DFT results

CaZrIr2 (P4/mmm), (110) surface, 11.4 Å film
functional: r2SCAN
average nearest-neighbour interatomic distance: 2.795 Å
film thickness t from the outermost nuclear positions: 9.875 Å
minimum interatomic distance: 2.631 Å

Ge3Te4 (#166), ultrathin sheet, 2 layers
functional: r2SCAN+rVV10
average nearest-neighbour interatomic distance: 2.812 Å
distance between the outermost atomic planes: 24.48 Å
avg. interlayer spacing: 13.87 Å

Sr4AuGa(110) slab (#123), 5.4 Å film
functional: r2SCAN
average nearest-neighbour interatomic distance: 3.149 Å
film thickness t from the outermost nuclear positions: 2.907 Å
minimum interatomic distance: 3.112 Å

ordered Ba0.5Ca0.5CuSi(11-20) slab (#164), 4.1 Å film
functional: r2SCAN
average nearest-neighbour interatomic distance: 2.522 Å
film thickness t from the outermost nuclear positions: 2.624 Å
minimum interatomic distance: 2.184 Å

LaRhPdP2, (100) thin film, about 8 Å thick (on the ordered crystal's own axes), with Y for the outermost La
functional: PBEsol
average nearest-neighbour interatomic distance: 2.466 Å
distance between the outermost atomic planes: 6.678 Å
distance from a substituted site to the nearest host atom in the film: 2.818 Å

Sc2Ge(001) slab (#129), 7.4 Å film
functional: r2SCAN
average nearest-neighbour interatomic distance: 2.901 Å
film thickness t from the outermost nuclear positions: 5.047 Å
minimum interatomic distance: 2.880 Å

SrNi4Sn2, (101) thin film, about 8 Å thick, with Pt for the outermost Ni
functional: PBEsol
average nearest-neighbour interatomic distance: 2.561 Å
distance between the outermost atomic planes: 7.645 Å
distance from a substituted site to the nearest host atom in the film: 2.442 Å

FeW3(110) slab (#225), 4.4 Å film
functional: PBEsol
average nearest-neighbour interatomic distance: 2.491 Å
film thickness t from the outermost nuclear positions: 2.245 Å
minimum interatomic distance: 2.472 Å

Fe2CoNi3(10-10) slab (#164), 4.3 Å film
functional: PBEsol
average nearest-neighbour interatomic distance: 2.350 Å
film thickness t from the outermost nuclear positions: 3.250 Å
minimum interatomic distance: 2.319 Å

PdAu2Sn4(110) slab (#12), 3.9 Å film
functional: r2SCAN
average nearest-neighbour interatomic distance: 2.660 Å
film thickness t from the outermost nuclear positions: 2.845 Å
minimum interatomic distance: 2.634 Å

W2Pt4Ni3, (100) film, about 8 Å thick (on the ordered crystal's own axes), with Pd for the outermost Ni
functional: PBEsol
average nearest-neighbour interatomic distance: 2.529 Å
distance between the outermost atomic planes: 7.119 Å
distance from a substituted site to the nearest host atom in the film: 2.648 Å

VPd(100) slab (#129), 9.2 Å film
functional: r2SCAN
remark: doubtful: the cells may be in different spin or electronic states, so their differences needn't come from the stated change
average nearest-neighbour interatomic distance: 2.544 Å
film thickness t from the outermost nuclear positions: 7.827 Å
minimum interatomic distance: 2.520 Å